DFT results

We ran r2SCAN+rVV10 on the (001) surface of LaBiOSe2 (P4/nmm) (ending in Se over Bi, from the bulk band edges) and found that its electron affinity is 4.8 eV. We ran r2SCAN+rVV10 on a statistically disordered mixed crystal of Pb0.733La0.267S (Fm-3m) (remark: The cell didn't keep the structure that is given, since its atoms lie 0.37 Å (rms) from their sites and it was strained by 5%, so its values are those of a distorted form) and found that its mean lengths of the given structures bonds (Pb–S) is 3.09 Å and its mean lengths of the given structures bonds (La–S) is 2.92 Å. We ran hybrid DFT (HSE06) on a (001) slab of BiNiO(AsO4) (P-1) (outermost layer half a plane of BiO, subsurface half a plane of BiO and O, from the bulk band edges) and found that its electron affinity is 1.7 eV. When a (110) slab of GdTe (Fm-3m) (outermost layer half a plane of GdTe, subsurface GdTe) is calculated with r2SCAN+rVV10, the work function is 3.2 eV. We ran DFT (r2SCAN) on a (001) slab of double perovskite LiSm2OsO6 (outermost layer half a plane of Sm2O2, subsurface 2 O, LiOs, 2 O, Sm2O2 and 2 O) and found that its surface energy is 1.8 J/m². When a (111) slab of TiAu2Zn (Fm-3m) (outermost layer half a plane of Zn, subsurface Au) is calculated with DFT (r2SCAN), the work function is 4.8 eV. When SrB2H6 (R3m) is calculated with r2SCAN+rVV10, the layer strain when freed is -0.2 %, the layer spacing in the crystal is 5.12 Å and the shortest contact between layers is 2.70 Å. We ran hybrid DFT (HSE06) on the V_O–V_Zr complex in ordered Hf0.5Zr0.5O2 (Pc) (chemically ordered alloy) (remark: the host may rearrange around v_O–v_Zr(+2); a lower state of v_O–v_Zr(+2) may be missing; the host may rearrange around v_O–v_Zr(+1)) and found that its transition level above valence band (+2/+1) is 1.31 eV and its transition level below conduction band (+2/+1) is 4.27 eV. When the Be_Al–V_Al complex in AlN is calculated with hybrid DFT (HSE06) (remark: Be_Al–v_Al(+2) can rearrange into a lower defect; the host may rearrange around Be_Al–v_Al(+2); Be_Al–v_Al can rearrange into a lower defect; v_Al can rearrange into a lower defect), the binding energy (positive if they attract) (Fermi level at the valence band's top) is 2.01 eV. We ran DD-RSH-CAM on a Cr_Ba center in tetragonal BaTiO3 (remark: further charges may be stable; By its imaginary polar vibration the perfect crystal would distort at 0 K, and these numbers are for the undistorted form) and found that its emission width at 300 K (hole capture at charge 0) is 0.70 eV. We ran hybrid DFT (HSE06) on an O_N center in cation-ordered wurtzite Zn3WN4 (site 2a: 0 0.83 0.15) and found that its transition level above valence band (+1/0) is 3.20 eV, its transition level below conduction band (+1/0) is 0.64 eV, its transition level above valence band (0/-1) is 3.65 eV and its transition level below conduction band (0/-1) is 0.20 eV. We ran hybrid DFT (HSE06) on the Al_Hf–Mg_Hf complex in monoclinic HfO2 (remark: the host may rearrange around Al_Hf–Mg_Hf(-1)) and found that its binding energy (positive if they attract) (Al_Hf(-1) + Mg_Hf(0) → Al_Hf–Mg_Hf(-1)) is 1.10 eV. We ran DFT (r2SCAN) on a V_Ir^0 center in IrSn2 (Fm-3m) (Ir-rich) and found that its formation energy is 1.5 eV. When Zn on Se's site in MgZnSe2 (Cm) (site 2a at 0.93 0 0.32, in the growth that favours it most) is calculated with r2SCAN+rVV10 with HSE06 band edges (remark: further charges may be stable), the formation energy with Fermi level at valence band top (charge +2) is -0.14 eV, the formation energy with Fermi level at valence band top (charge +1) is 1.23 eV, the formation energy with Fermi level at valence band top (charge 0) is 2.84 eV, the formation energy with Fermi level at valence band top (charge -1) is 5.47 eV and the formation energy with Fermi level at valence band top (charge -2) is 8.54 eV. When interstitial fluorine (F_i) diffusion in HfSiO4 (zircon-type, 1+ charge state) is calculated with DFT (r2SCAN) (remark: this method missed its lab check), the migration barrier (along [1 0 0]) is 1.71 eV. We ran r2SCAN with HSE06 band edges on Si on P's site in CaCuP (P63/mmc) (in the growth that favours it most) (remark: further charges may be stable) and found that its formation energy with Fermi level at valence band top (charge -1) is 0.12 eV.